Formula  Space group  Case  Functional  Remark  Result
ordered Cd0.5Zn0.5S  P3m1  (11-20) surface, 5.9 Å thick film  PBE0@PBE  -  IP 7.22 eV
FeCo4  I4/mmm  (110) surface, 3.5 Å thick film  PBE  -  average nearest-neighbor distance 2.381 Å; height difference between the highest and lowest nuclei in the film 1.884 Å; minimum interatomic distance 2.355 Å
4H-ZnS  P63mc  neutral S vacancy (site 1 of 2), under +2.4% of biaxial strain in the (0001) plane, 32-atom cell  PBE  -  average nearest-neighbor outward relaxation at the defect site -0.093 Å; maximum change in position of a host atom 0.689 Å
SiGe  Pmm2  (010) surface, 13.9 Å film, hydrogen-capped  HSE06@PBE  -  calculated direct band gap 1.618 eV
wurtzite AlP  -  (10-10) surface, 10.1 Å thick film  vdW-DF-cx  -  EA 3.98 eV
SrPd2BiP  Fmm2  -  SCAN  -  electronic density of states near the Fermi level (within about 0.4 eV) 0.449 states/eV per atom
Al4Zr2C5  R-3m  neutral C vacancy (next to 5 Al), 33-atom cell, from the pure elements  PBEsol  -  formation energy E_f 0.22 eV
NaTaO3  R3c  (11-20) surface, 8.2 Å thick film  r2SCAN  -  IP 6.83 eV
SnSSe  Cm  two-dimensional structure, 1L nanosheet  PET-MAD-S 1.6+D3(BJ) (machine-learned potential)  -  cleavage energy Ecl 0.29 J m⁻²
beta-HgS  -  (110) surface, 10.4 Å thick film  PBEsol  -  average nearest-neighbor distance 2.496 Å; height difference between the highest and lowest nuclei in the film 8.635 Å; minimum interatomic distance 2.464 Å
B2 MnZn  Pm-3m  Al substituting for Zn, 1 in 16  r2SCAN+rVV10  doubtful: it includes the strain energy of another functional's geometry  substitution energy 0.00 eV
Ta3CN2  Ama2  (010) surface, 9.1 Å thick film  PET-OMat-S (machine-learned potential)  -  surface energy σ 3.00 J m⁻²